Crystal, Space group, Case, Method, Result, experiment
Ca3AgAl3Ge2, P-62m, -, r²SCAN+rVV10, density 4.04 g/cm³; energy above competing phases -32 meV/atom; cohesive energy 3.79 eV/atom; states at Fermi level 0.16 per eV per atom, -
Ti3V2Ge3, P63/mcm, -, r²SCAN+rVV10, density 6.41 g/cm³; energy above competing phases -29 meV/atom; cohesive energy 5.30 eV/atom; states at Fermi level 0.43 per eV per atom, -
HfTaRe, P4/nmm, -, DFT (r2SCAN), density 16.80 g/cm³; energy above competing phases 79 meV/atom; cohesive energy 7.60 eV/atom; states at Fermi level 0.33 per eV per atom, -
HfZr4N6, C2/m, -, DFT (r2SCAN), density 7.40 g/cm³; energy above competing phases 28 meV/atom; cohesive energy 7.11 eV/atom; states at Fermi level 0.24 per eV per atom, -
Nb2RuB2, P4/mnc, -, DFT (PBEsol), density 8.79 g/cm³; energy above competing phases 31 meV/atom; states at Fermi level 0.59 per eV per atom, -
AgSbSe3, C2/m, -, r²SCAN+rVV10, density 5.80 g/cm³; energy above competing phases 59 meV/atom; cohesive energy 2.95 eV/atom; states at Fermi level 0.57 per eV per atom, -
SrCu2O2, I41/amd, spin polarization neglected, DFT (r2SCAN), density 5.62 g/cm³; cohesive energy 4.57 eV/atom, "SrCu2O2 (I41/amd): density = 5.51 g/cm³ (single crystal, direct density measurement)"
CaLa2Te4, I-42d, -, DFT (r2SCAN), density 6.02 g/cm³; energy above competing phases 29 meV/atom; cohesive energy 4.59 eV/atom, -
LaNi2In, Pmma, -, DFT (r2SCAN), density 7.97 g/cm³; energy above competing phases 4 meV/atom; cohesive energy 4.33 eV/atom; states at Fermi level 0.51 per eV per atom, -
NaBi3Se5, C2/m, -, r²SCAN+rVV10, density 6.85 g/cm³; energy above competing phases 15 meV/atom; cohesive energy 3.09 eV/atom, -
Na2Ag5Zn5, Pmmm, -, DFT (r2SCAN), density 6.88 g/cm³; energy above competing phases 18 meV/atom; cohesive energy 2.05 eV/atom; states at Fermi level 0.33 per eV per atom, -
ZnNiAl4O8, R3m, -, DFT (r2SCAN), density 4.56 g/cm³; energy above competing phases 33 meV/atom; cohesive energy 5.85 eV/atom, -
Ca7CrSn4Se16, C2/m, -, HSEsol, density 4.60 g/cm³; energy above competing phases 68 meV/atom, -
dolomite-type Mg0.5Cd0.5CO3, R-3, -, r²SCAN+rVV10, density 4.21 g/cm³; energy above competing phases -7 meV/atom; cohesive energy 5.46 eV/atom, -
Zr3NiGe2, Pnma, -, DFT (r2SCAN), density 7.22 g/cm³; energy above competing phases 31 meV/atom; cohesive energy 5.72 eV/atom; states at Fermi level 0.56 per eV per atom, -
Cu24FeSn4W3S32, I-42m, -, DFT (r2SCAN), density 5.05 g/cm³; energy above competing phases 41 meV/atom; cohesive energy 4.02 eV/atom; states at Fermi level 0.21 per eV per atom, -
FeAl6, Cmcm, -, revTPSS, density 3.51 g/cm³; states at Fermi level 0.34 per eV per atom, density = 3.407 g/cm³ (X-ray)
RbLuSe2, R-3m, -, r²SCAN+rVV10, density 6.02 g/cm³; energy above competing phases -187 meV/atom; cohesive energy 4.68 eV/atom, -
ZnAlAsSe, Pmm2, -, DFT (r2SCAN), density 4.48 g/cm³; energy above competing phases 40 meV/atom; cohesive energy 3.31 eV/atom, -
Sb4P3O16Se, Cm, -, vdW-DF-cx, density 4.53 g/cm³; energy above competing phases 87 meV/atom, -
Rh5Pb3, Pbam, -, DFT (r2SCAN), density 13.73 g/cm³; energy above competing phases 127 meV/atom; cohesive energy 4.45 eV/atom; states at Fermi level 0.61 per eV per atom, -
TmZr5, P-62m, -, DFT (r2SCAN), density 7.11 g/cm³; energy above competing phases 17 meV/atom; states at Fermi level 0.64 per eV per atom, -
Ti3SnO8, P2, -, r²SCAN+rVV10, density 5.11 g/cm³; energy above competing phases 16 meV/atom; cohesive energy 6.42 eV/atom, -
GdCl3, Cmcm, -, DFT (r2SCAN), density 4.31 g/cm³; energy above competing phases -804 meV/atom; cohesive energy 4.58 eV/atom, "density = 4.515 g/cm³ (orthorhombic, 298 K, X-ray density)"